First-principles data

bare Cu(111), Br atom (in Br2Ge; bonded to Ge, and to 3 Cu of the surface; one of 2 alike) of reacted GeBr4 (split into Br2Ge (on Cu) and 2 × Br (on Cu)), coverage 1.14 per nm²
functional: RPBE ΔSCF on r²SCAN+rVV10 geometries
remark: its lab check passed, but had no case like this; other products may be lower
BE(Br 3d5/2) relative to the Fermi edge with single-line experimental calibration: 68.99 eV

aqueous deprotonation reaction [MgF(H2O)5]⁺ → [MgF(OH)(H2O)4] + H⁺
functional: r²SCAN-D4/SMD//B3LYP-D4 with no outer waters and a literature proton hydration energy
remark: the same calculation in ωB97M-V/SMD missed its lab check; the method's mean absolute error on like measurements is 4.0 log units
ionisation constant pKa at 25 °C: 15.0

lone Mo atom on free-standing trigonal-prismatic (1H) monolayer MoS2 with two O replacing the stacked S pair of one column, adsorbed state, 81-atom supercell of the sheet
functional: HSE06+rVV10 on r²SCAN+rVV10 geometries
HOMO level, with the atom-side vacuum level as zero: -5.22 eV
lowest unoccupied eigenvalue aligned to the electrostatic vacuum potential on the atom's side: -4.02 eV

amorphous In-Ga-Zn oxide (In:Ga:Zn = 1:2:1), O atom (bonded to 3 Ga at 1.83 to 2.03 Å), defect-free, quenched sample 2
functional: DFT-r2SCAN
remark: such values missed their lab check; a learned potential made the glass
¹⁷O NMR quadrupolar coupling parameter C_Q: 5.22 MHz
asymmetry parameter of the nuclear quadrupole interaction: 0.78

amorphous 1:3:6 indium-gallium-zinc oxide, Zn atom (with a share of the trapped electrons; neighbours O at 1.98, 2.04 and 2.08 Å; nearest metal Zn at 2.71 Å; 1.64 Å from the defect) at an O vacancy (charge 0; the missing O was bonded to 1 In and 2 Zn; nearest metals Zn at 1.6 Å, Zn at 1.7 Å, In at 1.9 Å, Zn at 3.0 Å and Zn at 3.0 Å)
functional: DFT-r2SCAN
remark: such values missed their lab check; a learned potential made the glass
C_Q (e²qQ/h) of ⁶⁷Zn: 12.9 MHz
asymmetry parameter of the nuclear quadrupole interaction: 0.63

HCN* on Si-terminated TiSi2(021) (C49 phase, cell with a < c < b)
functional: rev-vdW-DF2
remark: this method missed its lab check
E_ads (negative if bound): -1.96 eV
energy of formation from CH4(g), NH3(g) and H2(g): 1.25 eV

Ru (Fm-3m, No. 225), Sc_Ru at the (111) intrinsic stacking fault
functional: PBEsol on rescaled r²SCAN geometries (VASP)
remark: not checked against measurements
E_seg at the site nearest the fault plane, negative for binding: 0.415 eV
minimum segregation energy among sites near the fault, negative if attractive: -0.114 eV

(Ca, O)-codoped Al0.67Sc0.33N in the layered hexagonal structure (buckling fixed at zero, 4.17% cation and 4.17% anion substitution, respectively), fully relaxed Al30Sc16Ca2N46O2 supercell, one special quasi-random structure
functional: DFT-PBEsol
remark: the same calculation in HSE06 missed its lab check
calculated band-gap energy (counting any defect levels): 1.50 eV

reaction RhCl(CO)2(g) + e⁻ → RhCl(CO)⁺(g) + CO(g) + 2e⁻
functional: PBE0-D3(BJ)//ωB97X-D3(BJ)
remark: not checked against measurements
0 K thermochemical limit for the reaction: 11.12 eV

gaseous SiFI2, name: fluorodiiodosilyl radical
functional: ωB97M-V//ωB97X-D3(BJ)
iodine 5p content of the orbital vacated by vertical electron removal: 40 %
silicon 3p content of the orbital vacated by vertical electron removal: 29 %
silicon 3s content of the orbital vacated by vertical electron removal: 22 %
fluorine 2p content of the orbital vacated by vertical electron removal: 5 %
proportion of the orbital vacated on vertical ionisation lying outside the occupied shells of the free atoms: 4 %
rms radius of the hole orbital for vertical ionization: 2.2 angstrom

amorphous 3:1:1 indium-gallium-zinc oxide, O atom (bonded to 1 In and 2 Ga at 1.82 to 2.13 Å), pristine structure from quench run 1
functional: LAK on r²SCAN geometries
remark: such values missed their lab check; a learned potential made the glass
¹⁷O NMR quadrupolar coupling parameter C_Q: 3.45 MHz

low-cristobalite SiO2(101) (single-silanol coverage: 4.9 nm⁻²), band of the torsion of CH3 bonded to C (one mode per cell) at the reacting site after the step O-H* + Si(nPr)Cl3 → O-Si(nPr)Cl2* + HCl, in-plane cell area of 1.6 nm²
functional: DFT-PBEsol
remark: not checked against measurements; the product may have lower forms; less sure, as it couples to atoms that were held; rough, from few k-points
IR intensity per cell summed over both in-plane directions: 0.4 km/mol

the gas-phase ion-pair formation e⁻ + CuCl(NH2) → CuCl⁺ + NH2⁻ + e⁻
functional: B2GP-PLYP-D3(BJ)//ωB97X-D3(BJ)
remark: not checked against measurements; the double hybrid and the other functionals disagree
0 K thermochemical limit for the reaction: 10.98 eV

reaction Ni(Cp)* → Ni(cyclo[CCHCHCHCH])* + H* on Ni/Si-terminated NiSi(010) (axes b < a < c)
functional: harmonic transition-state theory on RPBE//rev-vdW-DF2
lg(k_fwd/s⁻¹) at 200 °C: 0.2
lg(k_fwd/s⁻¹) at 300 °C: 2.5
lg(k_fwd/s⁻¹) at 400 °C: 4.2
300 °C reverse rate constant per site at unit coverages, log10(k/s⁻¹): 2.5

Er-doped polar orthorhombic ZrO2 (Pca2₁) with Er on 6.25% of cation sites and charge-compensating vacancies on 1.56% of O sites, (111) film, ε_xx = ε_yy = +2%, single SQS cell (Zr30Er2O63)
functional: DFT (LDA)
remark: not checked against measurements
⟨ε^S⟩, static relative permittivity: 28.4
static dielectric constant normal to the film at fixed strain: 27.9
direction-averaged optical permittivity: 5.40
static dielectric constant along the long a axis at fixed strain: 22.5
strain-clamped static dielectric constant ε_bb: 29.5
ε_c at fixed strain (static, polar axis): 33.2

the gas-phase reaction HfCpCl3 + cyclo[NHSiH2NHSiH2] → Hf(NHSiH2NHSiH2Cl)CpCl2, second reactant: a molecular model of a silazane ring of two Si; surface modeled: silicon nitride
functional: transition-state theory with Eckart tunneling on ωB97M-V//ωB97X-D3(BJ)
remark: not checked against measurements; a structure keeps a stray imaginary mode; overstated, as the saddle lies below the reactants
decadic logarithm of the fraction of reactive collisions in the infinite-pressure limit at 100 °C: -5.8
decadic logarithm of the fraction of reactive collisions in the infinite-pressure limit at 200 °C: -6.1
decadic logarithm of the fraction of reactive collisions in the infinite-pressure limit at 300 °C: -6.3
decadic logarithm of the fraction of reactive collisions in the infinite-pressure limit at 400 °C: -6.4